DFT results

Within DFT-PBE, KEuO$_2$ [I$\bar{4}$2d] is found to have a formation energy of -2.17 eV/atom.

Within r2SCAN+rVV10, Th$_2$ScH$_6$ [Immm] is found to have a formation energy of -0.61 eV/atom.